{"formula": "C15 Pt2La", "case": "relaxed using the r2SCAN functional", "xc": "DFT-r2SCAN", "Sharvin conductance per unit area through the (001) plane [×10¹⁵ S/m²]": 0.279, "Sharvin conductance per unit area through the (110) plane [×10¹⁵ S/m²]": 0.293, "Sharvin conductance per unit area through the (111) plane [×10¹⁵ S/m²]": 0.300}
{"formula": "an O vacancy near the interface of amorphous SiO2 on amorphous InGaZnO4 (model 2)", "case": "1.2 Å into the amorphous InGaZnO4 from interface 1, total charge 0, reaction: the O vacancy + H2 → 2 H on its cations", "xc": "HSE06 + transition-state theory with a kT/h prefactor", "remark": "one path at one site in one model; an end point may not be fully relaxed; the products have a lower arrangement; not checked against measurements", "log10(k_rev/s⁻¹) with zero-point energy correction at 125 °C": 2.0, "log10(k_rev/s⁻¹) with zero-point energy correction at 400 °C": 6.7}
{"formula": "4H-silicon carbide", "sg": "#186", "case": "B in an interstitial position (B_i), 4H polytype, +1 charge state, defect concentration 1×10²⁰ cm⁻³, free-carrier scattering neglected, directionally averaged", "xc": "HSE06 (partly with r2SCAN force constants) + T-matrix and Boltzmann transport", "remark": "the same calculation in r2SCAN missed its lab check on dopants that give free carriers; the defect's scattering is probably a little low; from a small supercell, whose images affect the defect strongly", "phononic thermal conductivity kph at 200 K [W/mK]": 539, "phononic thermal conductivity kph at 400 K [W/mK]": 197, "phononic thermal conductivity kph at 600 K [W/mK]": 126}
{"formula": "CoSi2(111) (bare, Si-Co-Si termination)", "case": "N atom (bonded to H and 2 C) of intact adsorbed pyrrole, θ = 0.91 nm⁻²", "xc": "r2SCAN ΔSCF on r2SCAN+rVV10 geometries", "remark": "not checked against measurements", "core-level N 1s binding-energy shift (relative to N bonded to H and 2 C in gaseous pyrrole, after adding the adsorbate-free surface's work function) [eV]": -0.99, "initial-state part of the N 1s shift (relative to N bonded to H and 2 C in gaseous pyrrole, after adding the adsorbate-free surface's work function) [eV]": 2.07, "final-state (screening) part of the N 1s shift (relative to N bonded to H and 2 C in gaseous pyrrole, after adding the adsorbate-free surface's work function) [eV]": -3.06}
{"formula": "an isolated pair of neutral Li and Os atoms", "case": "lowest electronic state found, head-on collision, by centre-of-mass energy", "xc": "scalar-relativistic CCSD(T)", "remark": "not checked against measurements", "minimum internuclear distance at a collision energy of 300 eV [angstrom]": 0.535, "minimum internuclear distance at a collision energy of 1000 eV [angstrom]": 0.3514, "minimum internuclear distance at a collision energy of 3000 eV [angstrom]": 0.2205}
{"formula": "HfO2 in the polar orthorhombic Pca2_1 phase", "case": "biaxially strained (-1%) (101) film, monodomain state, direction 1 the long axis and direction 3 the polar axis, with P measured from fluorite", "xc": "DFT-PBEsol", "remark": "not checked against measurements", "piezoelectric coefficient e33 [C m⁻²]": -1.44, "piezoelectric coefficient e31 [C m⁻²]": -1.43, "piezoelectric coefficient e32 [C m⁻²]": -1.52, "piezoelectric coefficient e15 [C m⁻²]": -0.21, "piezoelectric coefficient e24 [C m⁻²]": 0.67}
{"formula": "Si at the coincidence interface of Rh(111) with N-terminated TiN(111)", "case": "one solute atom per 1.00 nm², matched at 16:13 surface cells, rotated by 13.9°, TiN strained by -0.4% and -0.4%", "xc": "DFT-r2SCAN", "remark": "this method missed its lab check; an idealized interface, with no sites tried inside the TiN; the host has moments that may be an artifact", "Rice-Wang strengthening energy per solute atom (positive = strengthening, negative = embrittling), solute remaining on the Rh surface [eV]": -0.39, "solute-induced change in work of separation, with the solute on the Rh side after fracture [J/m2]": -0.06}
{"formula": "C", "sg": "Fd-3m", "case": "B on C's site, charge -1, no free-carrier scattering, 1e20 defects/cm³", "xc": "HSE06 (partly with r2SCAN force constants) + T-matrix and Boltzmann transport", "remark": "the same calculation in r2SCAN missed its lab check on dopants that give free carriers", "average phonon-defect scattering rate at 4 THz due to the mass difference only [ns⁻¹]": 0.00040, "average phonon-defect scattering rate at 6 THz due to the mass difference only [ns⁻¹]": 0.0021, "average phonon-defect scattering rate at 8 THz due to the mass difference only [ns⁻¹]": 0.0070, "average phonon-defect scattering rate at 12 THz due to the mass difference only [ns⁻¹]": 0.042, "average phonon-defect scattering rate at 16 THz due to the mass difference only [ns⁻¹]": 0.20, "average phonon-defect scattering rate at 24 THz due to the mass difference only [ns⁻¹]": 0.95}
{"formula": "scandium-doped ZrO2 in the polar Pca2_1 phase, Sc on 6.25% of cation sites with compensating V_O on 1.56% of O sites", "case": "biaxially strained (-2%) (001) film, single Zr30Sc2O63 SQS, coherent polarization reversal by exchange of the polar and nonpolar spacer layers", "xc": "r2SCAN+rVV10", "remark": "not checked against measurements", "energy barrier to polarisation reversal, ΔEb [meV per formula unit]": 39.3, "E_reversed − E_initial (dopants fixed in place) [meV per formula unit]": 17.6, "ferroelectric polarization Ps along c, half of the total reversal 2P_s [μC/cm2]": 55.1}
{"formula": "reaction TiCl4* → TiCl3* + Cl* on Si-terminated C54-TiSi2(111) precovered with 5.9 Cl per nm²", "case": "A = 1.36 nm²", "xc": "harmonic transition-state theory on rev-vdW-DF2", "remark": "this method missed its lab check on clean surfaces' barriers; the surface itself rearranges; the layer rearranges into a higher form than its reference, and a lower one may exist; may be too fast, as any rise to the separated fragments isn't counted", "base-10 logarithm of the forward reaction rate constant in s⁻¹ at 200 °C": 6.1, "base-10 logarithm of the forward reaction rate constant in s⁻¹ at 300 °C": 7.3, "base-10 logarithm of the forward reaction rate constant in s⁻¹ at 400 °C": 8.2}
{"formula": "splitting of Ru(PF2)(PF3)2* into co-products Ru(PF3)2* and PF2* on the (0001) face of ruthenium", "xc": "RPBE//rev-vdW-DF2", "remark": "this method puts whole depositions too far uphill", "surface reaction energy ΔE, each adsorbate in its own cell [eV]": 0.45}
{"formula": "bare m-ZrO2(-111) surface", "case": "ordered monolayer of the phosphonic acid C10H6F17O3P (R-PO(OH)2 → RPO3H* + H*, R = 1H,1H,2H,2H-perfluorodecyl, H* on a surface anion)", "xc": "rev-vdW-DF2", "remark": "not checked against measurements; a small difference, which magnifies errors; at one density or more, protons moved, so the layer isn't quite the equation's product", "reaction energy per additional molecule as coverage goes from 2.25 to 3.38 nm⁻² (negative if favourable) [eV]": -2.5}
{"formula": "methylated amorphous SiO2 as a model for SiOCH, with 2.8 Si–CH3 nm⁻² and 1.4 OH nm⁻²", "case": "reaction CF3C2H4SH → C3H4F3S* + H* (by S-H scission, opening one of the surface's Si-O bonds), 1.45 nm² supercell, gas pressure 10 Pa", "xc": "transition-state theory on r2SCAN+rVV10", "remark": "this method missed its lab check on sticking probabilities; one patch of a glass that a learned potential made; the product can fall back, so it assumes a further step that takes 1 s; the slab may have a lower form; with estimated vibrations", "lg(r_net / s⁻¹) per site, competing pathways excluded, T = 150 °C": -17.7, "lg(r_net / s⁻¹) per site, competing pathways excluded, T = 250 °C": -17.1, "lg(r_net / s⁻¹) per site, competing pathways excluded, T = 350 °C": -16.7, "lg(r_net / s⁻¹) per site, competing pathways excluded, T = 450 °C": -16.4}
{"formula": "short-circuited Al(111)/ZrO2(001)/Al(111) capacitor with a polar Pca2_1 film", "case": "8 cation layers, mismatch taken up by straining the fcc Al, abrupt interfaces, no domain walls, P = 0 taken at cubic fluorite", "xc": "PBEsol in Quantum ESPRESSO on r2SCAN+rVV10 geometries", "remark": "the same calculation in HSE06 missed its lab check; the electrode is strained by up to 6.5%", "Φn (P pointing away from the interface) [eV]": 1.16, "electron injection barrier at the electrode to which the polarization points [eV]": 1.23, "hole injection barrier at the electrode from which the polarization points away [eV]": 2.66, "hole SBH at the interface on the head side of the polarization vector [eV]": 2.59}
{"formula": "Al3Zr", "sg": "I4/mmm", "case": "Ti on Al's site, the 4c Al site, D023 structure", "xc": "DFT-PBEsol", "remark": "not checked against measurements; it's magnetic in only some functionals", "defect formation energy relative to the lowest-energy Ti site at the Al-rich limit where a native defect becomes spontaneous [eV]": 3.52, "defect formation energy relative to the lowest-energy Ti site at the Zr-rich limit where a native defect becomes spontaneous [eV]": 0.75, "formation energy relative to the most stable Ti site, at the midpoint of the chemical potential range [eV]": 1.79}
{"formula": "gaseous NbBr4", "case": "name: niobium tetrabromide", "xc": "ωB97M-V//ωB97X-D3(BJ)", "niobium 4d content of the orbital vacated by vertical electron removal [%]": 64, "bromine 4p content of the orbital vacated by vertical electron removal [%]": 31, "vacated-MO fraction outside the free atoms' occupied AO shells (vertical ionization) [%]": 5, "root-mean-square (RMS) radius of the orbital from which the electron is removed in vertical ionization [angstrom]": 1.8}
{"formula": "a-InGaZnO4 with OH coverage of 6.9 nm⁻²", "case": "W atom (in F5W; bonded to 5 F, and to 2 O of the surface) of the adsorbed product of the step O-H* + WF6 → O-WF5* + HF, θ = 0.86 nm⁻²", "xc": "r2SCAN on r2SCAN+rVV10 geometries", "remark": "one small patch, and a learned potential made the glass; the surface is metastable, as it has a lower form; the product may have lower forms", "initial-state Bader charge of W (no core hole) [e]": 3.29}
{"formula": "FeCl2(10-14)", "case": "reaction Fe* + 2 Cl* + 2 Hacac(g) → Fe vacancy + Fe(acac)2(g) + 2 HCl(g) at a top Fe atom (originally bonded to 5 Cl), 1.50 nm² cell", "xc": "r2SCAN+rVV10", "remark": "this method missed its lab check on which materials etch; includes a rearrangement of the surface; the vacancy's form may be peculiar to r2SCAN+rVV10", "ΔE_rxn per atom removed (overall reaction) [eV]": 1.83}
{"formula": "hydrogen-free a-SiOC containing 9 at.% carbon (Si42C10O64 cell)", "case": "one H2O molecule, diffusion bottleneck in a single cell, its center 2.4 Å from the closest atom of the guest-free glass, closest contact d(H–O) = 1.98 Å", "xc": "rev-vdW-DF2 on r2SCAN+rVV10 geometries", "remark": "not checked against measurements; the glass is a bond-switching model; for the intact gas, which may also react with the glass; the gas only turns or shifts at the saddle; the top is approximate, as no saddle converged", "ETS − E_gas for permeation (TS: highest point of the easiest path through the glass, gas: free-gas reference state) [eV]": 0.00, "Ea for diffusion (highest transition state on the easiest route through the glass vs. the most stable site) [eV]": 0.74}
{"formula": "wurtzite AlN co-doped with Sr (8.33% of cation sites) and Hf (8.33% of cation sites)", "case": "stress-free, Al40Sr4Hf4N48 SQS supercell, one configuration, monodomain", "xc": "DFT-r2SCAN", "remark": "not checked against measurements", "piezoelectric coefficient e33 [C m⁻²]": 1.43, "piezoelectric coefficient e31 [C m⁻²]": -0.56, "piezoelectric coefficient e15 [C m⁻²]": -0.36, "substrate-clamped piezoelectric coefficient (e31,f) [C m⁻²]": -1.09}
{"formula": "pair of neutral Be and K atoms in vacuum", "case": "zero of energy at infinitely separated atoms, lowest electronic state obtained", "xc": "scalar-relativistic MP2", "remark": "not checked against measurements", "E_int at R = 2.2 Å [eV]": 1.503, "E_int at R = 2.4 Å [eV]": 0.970, "E_int at R = 2.6 Å [eV]": 0.567, "E_int at R = 2.8 Å [eV]": 0.276, "E_int at R = 3 Å [eV]": 0.123}
{"formula": "the reaction Mo(NH3)(Cp)* → Mo(NH2)(Cp)* + H* on Mo/N-terminated β-Mo2N(001)", "xc": "optB88-vdW//rev-vdW-DF2", "remark": "this method puts whole depositions too far uphill", "surface reaction energy ΔE, each adsorbate in its own cell [eV]": -1.31}
{"formula": "gas-phase reaction ZrCl4(OMe2) → ZrCl4 + Me2O", "xc": "ωB97M(2)//PBE0-D3(BJ)", "remark": "not checked against measurements", "bond dissociation enthalpy at 298 K [kJ mol⁻¹]": 74.3}
{"formula": "pair of neutral Cs and Os atoms in vacuum", "case": "zero of energy at infinitely separated atoms, lowest electronic state obtained", "xc": "scalar-relativistic Hartree-Fock", "remark": "not checked against measurements; lacks spin-orbit coupling, which matters here", "E_int at R = 1.2 Å [eV]": 144.1, "E_int at R = 1.3 Å [eV]": 95.29, "E_int at R = 1.4 Å [eV]": 63.19, "E_int at R = 1.5 Å [eV]": 42.17, "E_int at R = 1.6 Å [eV]": 28.17, "E_int at R = 1.8 Å [eV]": 12.99}
{"formula": "non-crystalline In–Ga–Zn oxide with [In]:[Ga]:[Zn] = 1:1:2", "case": "O atom (bonded to 1 Ga and 2 Zn; 3.88 Å from the defect) at an O vacancy holding one H (charge +1; as H on metal; the missing O was bonded to 2 In and 2 Zn; nearest metals Zn at 1.9 Å, In at 2.1 Å, In at 2.5 Å, Zn at 3.0 Å and Ga at 3.4 Å)", "xc": "DFT-r2SCAN", "remark": "such values missed their lab check; a learned potential made the glass", "C_Q (e²qQ/h) of ¹⁷O [MHz]": 4.69, "quadrupole asymmetry parameter η": 0.75}
{"formula": "amorphous indium zinc oxide with an atomic In:Zn ratio of 1:1", "case": "O atom (neighbours Zn at 1.96 Å (which has 4 O), In at 2.07 Å (5 O), In at 2.12 Å (5 O); 2.57 Å from the defect) at interstitial H (charge -1; as H on metal; nearest metals Zn at 1.7 Å, In at 1.8 Å, Zn at 2.7 Å, Zn at 2.8 Å and Zn at 2.8 Å)", "xc": "DFT-r2SCAN", "remark": "such values missed their lab check; a learned potential made the glass; usually not the lowest form at this charge", "C_Q (e²qQ/h) of ¹⁷O [MHz]": 5.97, "quadrupole asymmetry parameter η": 0.54}
{"formula": "cubic boron arsenide", "sg": "#216", "xc": "DFT-PBEsol", "d_B–As (4 nearest As) [angstrom]": 2.07, "spring constant along the B–As axis for each of the 4 nearest As atoms [eV/Å²]": 8.4}
{"formula": "formation of CoBr2⁺ by gas-phase elimination of atomic Br from the rearranged molecular ion CoBr3⁺", "xc": "ωB97M-V//ωB97X-D3(BJ)", "remark": "not checked against measurements; a ground state's spin is unsure", "ΔE_diss(0 K) [eV]": 1.96}
{"formula": "amorphous Ga2O3", "case": "Ga atom (bonded to 4 O; 2.60 Å from the defect) at an O vacancy (charge +2; the missing O was bonded to 3 Ga; nearest metals Ga at 2.4 Å, Ga at 2.5 Å, Ga at 2.6 Å, Ga at 3.5 Å and Ga at 3.5 Å)", "xc": "LAK on r2SCAN geometries", "remark": "such values missed their lab check; a learned potential made the glass; includes a lasting rearrangement of the glass", "⁷¹Ga C_Q [MHz]": 15.0}
{"formula": "wurtzite Al0.67Sc0.33N co-doped with Mg (4.17% of cation sites) and Ti (4.17% of cation sites)", "case": "zero pressure, one Al28Sc16Ti2Mg2N48 SQS", "xc": "r2SCAN+rVV10", "c-axis longitudinal acoustic velocity with piezoelectric stiffening [km s⁻¹]": 8.53}
{"formula": "non-crystalline In–Ga–Zn oxide with [In]:[Ga]:[Zn] = 2:1:2", "case": "Zn atom (bonded to 4 O; 3.67 Å from the defect) at an O vacancy holding one H (charge +1; as H on metal; the missing O was bonded to 2 In and 2 Zn; nearest metals Zn at 1.8 Å, Zn at 1.9 Å, In at 2.2 Å, In at 2.6 Å and Ga at 3.4 Å)", "xc": "DFT-r2SCAN", "remark": "not checked against measurements; a learned potential made the glass; without the cell's charged background, about 0.2 eV higher per unit of positive charge; with the core hole its sign may differ", "Zn 1s binding energy shift without final-state effects, relative to the Zn average in the defect-free film [eV]": 0.37, "Zn 1s binding energy shift without final-state effects, relative to the same atom in the absence of the defect [eV]": 0.03}
{"formula": "gas-phase reaction MoH2Cp2 + Si(OH)2(OSiH3)2 → MoH(OSi(OH)(OSiH3)2)Cp2 + H2", "case": "second reactant: a molecular model of a geminal silanol; surface modeled: silica", "xc": "transition-state theory with Eckart tunneling on r2SCAN-D4//ωB97X-D3(BJ)", "remark": "not checked against measurements", "log₁₀ of the rate coefficient in cm³ molecule⁻¹ s⁻¹ at 100 °C in the high-pressure limit": -36.6, "log₁₀ of the rate coefficient in cm³ molecule⁻¹ s⁻¹ at 200 °C in the high-pressure limit": -32.3, "log₁₀ of the rate coefficient in cm³ molecule⁻¹ s⁻¹ at 300 °C in the high-pressure limit": -29.5, "log₁₀ of the rate coefficient in cm³ molecule⁻¹ s⁻¹ at 400 °C in the high-pressure limit": -27.5}